Relaxed structures from a DFT study of interstitial H in amorphous In-Ti oxide (In:Ti = 5:1)

They can include metastable forms and reference structures, such as a clean host or a free molecule. Learned potentials proposed many of the starting structures, and made any amorphous part.

A periodic cell (HIn50O95Ti10, charge -1), relaxed in r2SCAN:
156
Lattice="12.6424 0 0 0 12.6424 0 0 0 12.6424" pbc="T T T"
O 10.001 8.794 0.133
O 6.356 2.942 0.208
In 0.353 0.312 0.264
O 5.945 12.591 0.348
Ti 0.511 6.55 0.5
In 11.8 9.805 0.482
O 11.342 5.995 0.55
O 0.957 10.946 0.606
O 8.458 1.281 0.684
O 4.914 7.373 0.698
O 0.769 4.59 0.829
O 8.313 10.898 0.767
Ti 6.589 6.6 0.901
In 6.05 10.476 0.892
In 3.901 0.211 1.021
O 8.55 5.715 1.064
In 8.29 3.547 1.164
In 11.791 3.241 1.258
In 9.896 12.452 1.256
O 0.102 8.148 1.39
O 3.901 10.683 1.47
O 3.278 3.779 1.722
O 2.11 6.476 1.692
O 1.881 0.48 1.848
O 11.637 1.108 1.803
In 3.345 8.294 1.832
O 7.032 8.538 1.799
In 9.071 9.326 2.037
In 5.288 3.308 2.146
In 7.057 0.615 2.227
O 6.009 5.431 2.324
O 10.826 10.688 2.259
Ti 1.928 4.747 2.411
O 10.135 3.598 2.476
In 10.223 5.814 2.457
In 1.917 11.033 2.545
O 4.945 1.095 2.637
O 7.285 2.694 2.844
O 6.338 11.201 2.942
O 10.241 7.861 3.026
O 9.019 0.213 3.202
O 0.489 3.369 3.18
O 12.305 5.791 3.261
O 1.882 9.014 3.367
In 0.087 7.834 3.488
In 0.663 1.262 3.587
O 4.41 8.155 3.659
In 9.959 2.038 3.847
In 6.278 9.156 3.786
O 0.543 11.803 3.95
O 8.846 5.679 3.99
O 2.232 4.989 4.134
O 8.445 9.725 4.142
O 3.168 11.31 4.243
O 5.042 3.467 4.251
In 11.437 10.853 4.323
In 4.957 12.3 4.272
In 5.733 5.793 4.437
In 8.907 7.676 4.705
O 6.805 0.49 4.806
O 2.406 1.498 4.834
Ti 0.233 4.686 4.778
O 6.847 7.489 4.838
O 11.592 1.392 4.867
In 8.264 11.669 4.916
O 11.915 8.967 5.011
In 6.791 2.602 5.11
In 3.32 9.282 5.1
In 3.23 3.392 5.262
O 8.835 2.728 5.398
O 0.626 6.548 5.543
O 5.348 10.213 5.466
O 11.297 4.285 5.571
O 10.152 11.611 5.744
In 9.055 4.803 5.795
O 6.858 4.662 5.918
O 4.11 5.436 5.858
In 2.304 12.359 5.943
O 1.316 3.907 6.234
O 9.744 6.902 6.428
O 4.507 12.523 6.417
In 11.793 7.613 6.656
O 2.323 10.364 6.698
In 11.092 0.519 6.769
In 2.305 6.11 6.787
O 0.427 12.523 6.784
O 3.237 8.03 6.972
O 7.634 10.921 6.977
Ti 5.76 10.998 7.139
O 6.569 2.175 7.26
O 3.956 3.137 7.371
In 5.403 4.836 7.505
In 11.37 3.696 7.639
O 6.077 6.914 7.618
O 10.098 1.997 7.794
O 10.74 9.095 7.775
O 9.242 4.495 7.891
O 11.646 5.773 7.974
In 4.87 1.277 8.072
In 2.026 3.18 8.248
O 0.673 7.98 8.248
Ti 1.972 9.312 8.174
O 5.448 9.545 8.191
In 8.808 9.689 8.174
In 8.189 2.719 8.304
Ti 4.744 7.717 8.298
H 3.928 6.02 8.4
O 2.697 0.916 8.51
O 0.104 2.255 8.508
O 1.722 5.238 8.588
In 9.728 6.448 8.666
O 5.499 12.007 8.758
In 0.664 12.535 8.796
O 11.137 12.179 8.871
O 8.255 7.876 9.062
O 0.924 10.505 9.155
O 6.385 4.64 9.345
O 3.174 9.197 9.559
In 11.622 9.348 9.612
In 0.198 6.16 9.674
O 5.057 7.41 10.129
O 9.652 10.316 10.067
In 4.87 10.502 10.098
O 5.239 1.824 10.24
O 11.659 4.066 10.211
In 7.004 6.536 10.226
O 11.044 7.281 10.218
O 8.225 2.703 10.406
O 1.841 2.929 10.354
Ti 12.55 2.422 10.473
O 9.12 5.339 10.536
Ti 10.221 12.46 10.454
O 8.466 12.629 10.531
In 3.086 0.974 10.578
O 10.827 1.662 10.64
O 0.856 0.462 10.781
Ti 9.826 3.578 10.806
In 5.508 3.819 11.087
O 3.405 11.59 11.179
O 0.027 9.295 11.321
In 1.923 10.102 11.398
O 3.714 4.821 11.499
O 1.214 6.447 11.473
O 6.296 10.073 11.484
In 7.07 1.14 11.607
In 3.685 6.878 11.638
In 8.37 9.674 11.592
O 7.812 7.642 11.864
In 9.773 6.76 12.028
O 6.348 5.56 12.07
O 11.03 11.919 12.145
In 2.302 3.558 12.332
O 3.379 1.766 12.427
O 0.302 2.391 12.358
O 10.036 3.534 12.525
O 2.749 8.537 12.454

A periodic cell (HIn50O95Ti10, charge -1), relaxed in HSE06:
156
Lattice="12.6424 0 0 0 12.6424 0 0 0 12.6424" pbc="T T T"
O 10.054 8.838 0.125
O 6.359 3.029 0.209
O 5.905 0.065 0.344
In 0.324 0.304 0.252
In 11.85 9.799 0.438
Ti 0.455 6.48 0.543
O 11.254 5.983 0.595
O 0.966 10.951 0.615
O 8.426 1.256 0.673
O 0.747 4.539 0.849
In 5.877 10.624 0.781
O 8.242 10.826 0.809
O 5.12 7.697 0.895
In 3.846 0.361 1.099
O 8.447 5.626 1.078
Ti 6.716 6.6 1.132
In 8.304 3.474 1.156
In 9.872 12.427 1.244
In 11.772 3.19 1.253
O 0.102 8.127 1.361
O 3.8 10.868 1.351
O 3.285 3.746 1.736
O 2.094 6.401 1.726
O 11.591 1.082 1.766
O 1.819 0.52 1.856
In 3.305 8.159 1.905
In 9.148 9.297 2.045
O 7.363 8.137 2.062
In 7.045 0.611 2.228
In 5.299 3.346 2.2
O 10.843 10.678 2.242
Ti 1.917 4.673 2.428
O 5.932 5.474 2.424
O 10.127 3.568 2.469
In 10.183 5.785 2.46
In 1.927 11.04 2.532
O 4.962 1.096 2.694
O 7.263 2.685 2.835
O 6.253 11.087 2.829
O 10.292 7.821 3.071
O 8.999 0.195 3.176
O 0.481 3.347 3.184
O 12.302 5.768 3.265
O 1.884 9.005 3.332
In 0.059 7.816 3.455
In 0.674 1.258 3.608
O 4.41 8.175 3.704
In 9.949 2.009 3.836
In 6.303 9.112 3.752
O 0.555 11.797 3.936
O 8.813 5.649 3.987
O 2.23 4.94 4.134
O 8.45 9.721 4.13
O 3.176 11.312 4.224
O 5.048 3.443 4.302
In 11.472 10.825 4.293
In 4.988 12.229 4.263
In 5.736 5.799 4.554
In 8.875 7.645 4.677
O 6.832 0.43 4.75
O 11.581 1.364 4.829
O 2.408 1.501 4.849
Ti 0.235 4.688 4.788
O 6.833 7.5 4.912
In 8.302 11.636 4.932
O 11.985 8.967 5.001
In 6.775 2.56 5.134
In 3.337 9.303 5.1
In 3.231 3.383 5.3
O 8.812 2.72 5.361
O 5.4 10.26 5.421
O 0.609 6.506 5.547
O 11.31 4.262 5.564
O 10.196 11.6 5.702
In 9.056 4.779 5.788
O 4.085 5.413 5.902
In 2.342 12.362 5.94
O 6.849 4.626 5.981
O 1.32 3.896 6.245
O 9.759 6.872 6.379
O 4.537 12.533 6.414
In 11.781 7.611 6.632
In 11.138 0.488 6.732
O 2.379 10.373 6.67
In 2.278 6.12 6.803
O 0.485 12.606 6.79
O 3.222 8.023 6.955
O 7.645 10.902 6.981
Ti 5.774 11.026 7.113
O 6.615 2.09 7.266
O 3.979 3.137 7.416
O 6 6.932 7.531
In 11.399 3.69 7.626
In 5.385 4.851 7.563
O 10.153 1.975 7.712
O 10.709 9.068 7.754
O 9.256 4.455 7.875
O 11.633 5.761 7.974
In 4.888 1.28 8.111
Ti 1.942 9.318 8.133
O 5.375 9.582 8.119
In 8.266 2.636 8.247
O 0.699 7.926 8.181
In 8.787 9.644 8.176
In 2.036 3.184 8.269
Ti 4.729 7.734 8.264
O 2.726 0.928 8.544
O 0.118 2.273 8.519
H 3.914 6.07 8.477
O 1.717 5.232 8.586
In 9.725 6.422 8.635
O 5.547 12.015 8.741
In 0.657 12.529 8.8
O 0.769 10.474 8.885
O 11.124 12.188 8.878
O 8.225 7.808 8.966
O 6.324 4.74 9.42
O 3.089 9.264 9.549
In 0.208 6.213 9.622
In 11.603 9.402 9.574
O 9.609 10.305 10.049
In 4.856 10.498 10.028
O 5.147 7.577 10.094
O 11.626 4.039 10.201
O 11.038 7.34 10.162
O 5.256 1.87 10.273
O 8.249 2.719 10.339
In 7.036 6.584 10.276
O 1.818 2.944 10.363
Ti 10.211 12.485 10.449
Ti 12.534 2.421 10.464
O 9.143 5.359 10.544
O 8.468 0.009 10.56
In 3.061 0.958 10.597
O 10.815 1.66 10.616
O 0.843 0.462 10.767
Ti 9.822 3.594 10.799
In 5.473 3.894 11.133
O 3.394 11.562 11.1
O 0.087 9.457 11.241
O 3.675 4.897 11.534
O 0.929 6.451 11.519
In 2.045 10.008 11.518
O 6.272 10.118 11.461
In 7.045 1.194 11.572
In 8.367 9.722 11.623
In 4.157 6.905 11.808
O 7.925 7.684 11.838
In 9.856 6.83 11.955
O 6.147 5.779 12.108
O 10.995 11.926 12.134
O 0.268 2.373 12.335
In 2.279 3.601 12.308
O 3.332 1.802 12.409
O 10.021 3.504 12.51
O 2.831 8.387 12.485

A periodic cell (HIn50O95Ti10, charge -1), relaxed in r2SCAN:
156
Lattice="12.6424 0 0 0 12.6424 0 0 0 12.6424" pbc="T T T"
O 6.354 2.871 0.137
O 10.059 8.832 0.247
In 0.425 0.339 0.289
O 6.01 12.505 0.269
O 11.339 6.097 0.525
Ti 0.516 6.625 0.467
O 4.934 7.392 0.634
In 11.888 9.882 0.599
O 1.065 10.958 0.614
O 8.527 1.326 0.738
In 3.934 0.074 0.832
O 0.722 4.634 0.836
In 6.307 10.412 0.807
Ti 6.561 6.569 0.906
O 8.547 5.75 1.021
In 8.3 3.571 1.137
In 11.783 3.267 1.238
O 8.332 11.135 1.17
In 9.985 12.51 1.403
O 0.135 8.177 1.457
O 3.982 10.578 1.458
O 2.138 6.487 1.63
O 3.224 3.777 1.686
In 3.4 8.32 1.807
O 7.051 8.56 1.803
O 1.938 0.461 1.857
O 11.731 1.18 1.891
In 5.231 3.272 2.073
In 9.083 9.43 2.111
In 7.089 0.596 2.214
O 5.961 5.46 2.296
O 4.917 1.081 2.441
Ti 1.916 4.793 2.377
In 10.223 5.893 2.421
O 10.934 10.74 2.398
O 10.143 3.66 2.469
In 1.986 11.027 2.561
O 7.231 2.767 2.754
O 10.274 7.934 3.04
O 6.279 11.201 3.077
O 0.473 3.395 3.216
O 9.112 0.352 3.306
O 12.279 5.836 3.268
O 1.911 8.995 3.385
In 0.679 1.265 3.547
In 0.028 7.904 3.535
O 4.419 7.989 3.679
In 6.243 9.192 3.817
In 10.056 2.173 3.916
O 8.866 5.762 3.949
O 0.641 11.812 4.029
O 2.201 5.038 4.115
O 4.948 3.457 4.173
O 8.449 9.775 4.198
In 4.861 12.473 4.174
O 3.222 11.249 4.251
In 5.601 5.949 4.402
In 11.471 10.99 4.484
O 6.738 0.678 4.553
Ti 0.191 4.706 4.724
In 8.919 7.743 4.733
O 2.392 1.457 4.833
O 6.864 7.533 4.84
In 8.174 11.783 4.795
O 11.598 1.272 4.891
In 6.791 2.723 4.956
O 11.926 9.065 5.081
In 3.28 9.198 5.096
In 3.17 3.387 5.213
O 8.818 2.793 5.396
O 11.278 4.22 5.534
O 0.602 6.613 5.524
O 5.206 9.947 5.62
O 6.837 4.748 5.742
In 9.036 4.871 5.745
O 4.065 5.385 5.883
O 10.04 11.596 5.941
In 2.198 12.274 5.883
O 1.287 3.957 6.224
O 4.482 12.511 6.311
O 9.823 6.898 6.387
In 2.254 6.075 6.71
In 11.826 7.677 6.693
O 2.257 10.277 6.699
O 7.354 11.405 6.696
In 11.073 0.612 6.847
O 0.302 12.322 6.784
O 3.227 7.953 7.132
Ti 5.662 11.007 7.063
O 6.445 2.386 7.182
O 3.857 3.103 7.318
In 5.471 4.617 7.37
In 11.277 3.708 7.648
O 5.712 6.704 7.588
O 9.99 2.03 7.845
O 9.181 4.555 7.841
O 10.77 9.015 7.926
In 9.262 10.562 7.851
In 4.796 1.274 7.964
O 11.695 5.746 7.966
In 1.942 3.163 8.2
Ti 1.987 9.267 8.216
In 8.078 2.812 8.313
O 0.707 7.937 8.336
O 5.721 9.531 8.345
O 2.591 0.84 8.417
O 0.022 2.174 8.415
Ti 4.787 7.918 8.354
O 1.94 5.276 8.601
In 9.735 6.508 8.606
O 5.294 12.009 8.69
In 0.629 12.422 8.78
O 10.969 12.023 8.866
O 8.044 7.594 8.965
O 6.347 4.461 9.291
O 0.967 10.441 9.307
O 3.283 9.238 9.529
In 0.259 6.077 9.646
In 11.657 9.21 9.764
O 5.086 1.809 10.104
O 11.625 3.968 10.132
O 4.948 7.182 10.064
In 4.86 10.629 10.139
In 6.969 6.31 10.218
O 11.037 7.17 10.239
In 8.007 9.339 10.221
O 1.792 2.899 10.288
Ti 12.494 2.295 10.432
O 8.226 2.596 10.397
In 3.045 0.995 10.487
O 9.114 5.216 10.531
Ti 10.235 12.216 10.614
O 8.52 12.492 10.617
O 0.812 0.431 10.736
O 10.856 1.521 10.685
O 9.974 10.217 10.678
Ti 9.829 3.517 10.79
In 5.427 3.7 11.062
O 3.382 11.638 11.28
O 1.246 6.366 11.442
In 1.932 10.072 11.422
O 6.365 10.051 11.358
O 3.694 4.75 11.525
O 0.078 9.132 11.479
In 3.635 6.806 11.645
In 7.209 1.1 11.669
O 7.881 7.69 11.663
In 9.725 6.737 11.98
O 6.34 5.488 12.084
H 9.794 9.412 12.122
O 0.3 2.396 12.336
In 2.232 3.524 12.3
O 3.321 1.725 12.379
O 2.71 8.472 12.444
O 11.175 11.957 12.358
O 10.065 3.522 12.517

A periodic cell (HIn50O95Ti10, charge -1), relaxed in HSE06:
156
Lattice="12.6424 0 0 0 12.6424 0 0 0 12.6424" pbc="T T T"
O 6.361 2.885 0.114
O 10.087 8.803 0.229
O 6.006 12.491 0.235
In 0.397 0.361 0.305
Ti 0.474 6.553 0.507
O 11.29 6.028 0.558
In 11.898 9.862 0.583
O 1.024 10.988 0.608
O 4.914 7.39 0.74
In 6.447 10.425 0.705
O 8.493 1.303 0.767
In 3.925 0.053 0.853
O 0.723 4.595 0.868
O 8.497 5.739 1.045
Ti 6.528 6.547 0.985
O 8.406 11.086 1.107
In 11.749 3.266 1.222
In 8.276 3.566 1.151
O 0.1 8.134 1.443
In 9.984 12.502 1.397
O 3.786 10.646 1.512
O 3.232 3.778 1.697
O 2.097 6.478 1.668
In 3.341 8.37 1.817
O 7.068 8.555 1.756
O 1.876 0.511 1.875
O 11.679 1.207 1.886
In 5.208 3.239 2.121
In 9.1 9.394 2.092
In 7.067 0.588 2.217
O 4.913 1.051 2.447
Ti 1.92 4.775 2.396
O 5.934 5.444 2.361
In 10.188 5.88 2.448
O 10.912 10.697 2.362
O 10.122 3.658 2.465
In 1.921 11.085 2.584
O 7.202 2.754 2.755
O 6.252 11.175 2.903
O 10.204 7.904 3.052
O 0.48 3.41 3.242
O 9.117 0.329 3.301
O 12.259 5.83 3.296
O 1.879 9.035 3.394
In 0.086 7.862 3.53
In 0.668 1.272 3.579
O 4.388 8.116 3.671
In 6.243 9.197 3.742
In 10.043 2.156 3.889
O 8.851 5.742 3.988
O 0.521 11.826 3.964
O 2.208 5.027 4.119
O 4.946 3.383 4.218
O 8.421 9.774 4.175
In 4.892 12.359 4.151
O 3.134 11.355 4.306
In 11.456 10.875 4.425
O 6.747 0.609 4.516
In 5.633 5.918 4.459
Ti 0.201 4.707 4.737
O 6.837 7.547 4.798
In 8.892 7.726 4.751
In 8.225 11.768 4.804
O 11.606 1.371 4.896
O 2.328 1.503 4.906
In 6.776 2.667 4.977
O 11.903 8.984 5.046
In 3.295 9.307 5.08
In 3.167 3.389 5.249
O 8.799 2.772 5.37
O 11.293 4.248 5.546
O 0.611 6.599 5.538
O 5.256 10.123 5.492
O 6.839 4.711 5.778
In 9.045 4.84 5.762
O 4.081 5.37 5.887
O 10.091 11.559 5.902
In 2.312 12.384 6.039
O 1.303 3.999 6.254
O 4.537 12.571 6.322
O 9.802 6.889 6.407
In 2.276 6.097 6.707
In 11.814 7.643 6.697
O 2.322 10.319 6.724
O 7.402 11.442 6.702
In 11.137 0.565 6.769
O 0.367 12.357 6.804
Ti 5.714 11.057 7.037
O 3.231 7.972 7.112
O 6.48 2.365 7.214
O 3.873 3.115 7.357
In 5.49 4.615 7.411
In 11.334 3.697 7.625
O 5.657 6.706 7.592
O 10.084 1.982 7.756
O 9.215 4.48 7.842
O 10.845 9.062 7.889
In 9.311 10.552 7.861
In 4.817 1.294 8.013
O 11.689 5.737 7.992
In 8.194 2.671 8.231
In 1.971 3.226 8.242
Ti 2.001 9.283 8.205
O 5.685 9.545 8.229
O 0.726 7.944 8.322
Ti 4.77 7.934 8.348
O 2.612 0.796 8.406
O 0.073 2.241 8.435
O 1.95 5.324 8.611
In 9.723 6.434 8.635
O 5.378 12.025 8.677
In 0.61 12.409 8.804
O 8.043 7.536 8.938
O 10.98 12.015 8.865
O 0.995 10.442 9.284
O 6.255 4.532 9.358
O 3.307 9.248 9.481
In 0.274 6.135 9.638
In 11.665 9.21 9.749
O 5.026 1.835 10.117
O 4.962 7.249 10.079
In 4.869 10.637 10.088
O 11.598 3.953 10.161
O 11.027 7.182 10.224
In 8.05 9.32 10.152
O 8.246 2.573 10.32
O 1.812 2.896 10.307
In 6.949 6.338 10.25
Ti 12.485 2.303 10.425
In 3.02 0.984 10.49
O 9.117 5.201 10.549
O 10.869 1.521 10.646
Ti 10.244 12.2 10.619
O 0.806 0.448 10.732
O 9.999 10.224 10.671
O 8.548 12.505 10.651
Ti 9.82 3.503 10.786
In 5.389 3.716 11.078
O 3.391 11.617 11.227
O 6.386 10.041 11.281
O 0.09 9.199 11.447
O 1.135 6.383 11.492
In 1.946 10.088 11.452
O 3.662 4.768 11.564
O 7.939 7.715 11.606
In 7.23 1.117 11.679
In 3.729 6.815 11.701
In 9.728 6.72 11.982
O 6.286 5.552 12.13
H 9.805 9.376 12.117
O 0.277 2.402 12.326
In 2.231 3.491 12.323
O 11.16 11.991 12.348
O 3.287 1.678 12.395
O 2.769 8.484 12.419
O 10.008 3.469 12.511

A periodic cell (In50O95Ti10), relaxed in r2SCAN:
155
Lattice="12.6424 0 0 0 12.6424 0 0 0 12.6424" pbc="T T T"
O 6.327 2.855 0.232
In 0.342 0.277 0.279
O 5.941 12.518 0.323
Ti 0.491 6.538 0.533
In 11.75 9.771 0.478
O 11.333 5.968 0.575
O 0.939 10.917 0.628
O 8.466 1.27 0.706
O 4.87 7.289 0.732
O 0.753 4.563 0.88
Ti 6.548 6.547 0.903
In 6.166 10.43 0.901
In 3.907 0.134 0.974
O 8.284 10.995 0.957
O 8.535 5.624 1.091
In 8.288 3.493 1.154
In 11.783 3.215 1.259
In 9.895 12.421 1.292
O 0.067 8.13 1.42
O 3.931 10.612 1.515
O 3.267 3.75 1.748
O 2.094 6.466 1.714
O 11.655 1.097 1.81
O 1.895 0.444 1.854
In 3.377 8.293 1.876
O 6.966 8.552 1.857
In 9.028 9.314 1.962
In 7.061 0.564 2.216
In 5.284 3.287 2.184
O 10.836 10.66 2.258
Ti 1.941 4.737 2.436
O 5.996 5.402 2.393
O 10.143 3.599 2.479
In 10.2 5.803 2.473
O 4.942 1.069 2.587
In 1.921 11.008 2.572
O 7.3 2.659 2.855
O 10.188 7.868 2.953
O 6.319 11.21 3.052
O 0.504 3.363 3.237
O 9.058 0.229 3.256
O 12.271 5.792 3.307
O 1.895 8.995 3.407
In 0.079 7.843 3.515
In 0.685 1.227 3.573
O 4.424 8.092 3.746
In 9.926 2.077 3.848
In 6.295 9.17 3.848
O 0.511 11.774 3.945
O 8.889 5.719 4.039
O 2.235 5.005 4.169
O 8.501 9.759 4.171
O 5.009 3.409 4.285
In 11.389 10.858 4.326
O 3.176 11.302 4.294
In 4.928 12.373 4.276
In 5.71 5.877 4.466
In 8.958 7.725 4.731
O 6.784 0.547 4.819
O 11.589 1.397 4.809
Ti 0.207 4.671 4.763
O 2.394 1.465 4.874
O 6.891 7.522 4.906
In 8.228 11.707 4.869
O 11.794 8.952 5.006
In 6.818 2.638 5.072
In 3.337 9.281 5.13
In 3.206 3.368 5.282
O 8.855 2.745 5.442
O 0.628 6.606 5.529
O 11.313 4.278 5.629
O 5.353 10.133 5.597
O 6.886 4.696 5.848
In 9.074 4.834 5.828
O 10.15 11.643 5.88
O 4.128 5.386 5.954
In 2.336 12.343 6.021
O 1.327 3.969 6.283
O 4.549 12.498 6.438
O 9.754 6.916 6.478
In 11.173 0.735 6.728
In 2.285 6.086 6.712
In 11.806 7.608 6.678
O 2.298 10.29 6.713
O 0.401 12.459 6.761
O 7.697 11.154 6.97
O 3.262 7.954 7.158
Ti 5.857 11 7.171
O 6.49 2.357 7.285
O 3.903 3.091 7.405
In 5.506 4.629 7.456
In 11.323 3.769 7.739
O 5.833 6.729 7.727
O 10.065 2.076 7.831
O 10.794 9.063 7.831
In 9.576 10.702 7.833
O 9.189 4.584 7.94
O 11.675 5.81 8.015
In 4.854 1.259 8.075
Ti 1.974 9.304 8.237
In 8.152 2.787 8.346
In 1.994 3.227 8.263
O 0.683 7.967 8.329
O 5.65 9.531 8.309
Ti 4.77 7.894 8.397
O 2.674 0.796 8.483
O 0.091 2.215 8.454
O 1.951 5.334 8.637
In 9.669 6.566 8.697
O 10.957 12.178 8.701
O 5.515 12.004 8.771
In 0.634 12.485 8.768
O 0.897 10.48 9.211
O 6.309 4.517 9.387
O 8.184 7.823 9.437
O 3.251 9.286 9.565
In 0.267 6.144 9.675
In 11.641 9.2 9.704
O 9.767 10.362 10.026
O 4.894 7.233 10.137
O 5.192 1.752 10.239
O 11.647 4.002 10.156
In 4.917 10.586 10.174
O 1.822 2.877 10.33
In 6.905 6.383 10.297
O 11.041 7.201 10.271
O 8.227 2.641 10.431
Ti 12.534 2.345 10.454
Ti 10.191 12.391 10.504
In 3.047 0.946 10.554
O 10.842 1.569 10.613
O 9.106 5.265 10.6
O 8.471 12.584 10.586
O 0.796 0.417 10.748
Ti 9.82 3.549 10.812
In 5.406 3.711 11.139
In 8.309 9.293 11.127
O 3.412 11.599 11.278
O 0.077 9.197 11.385
O 3.639 4.74 11.528
O 1.22 6.391 11.504
O 6.371 10.009 11.467
In 1.942 10.085 11.471
In 7.071 1.11 11.641
In 3.583 6.789 11.712
O 6.262 5.43 12.126
In 9.718 6.681 12.087
O 7.684 7.487 12.055
O 11.034 11.892 12.173
O 0.294 2.36 12.341
O 3.344 1.717 12.416
In 2.246 3.487 12.365
O 10.066 3.462 12.526
O 2.736 8.503 12.502
O 9.909 8.806 12.632
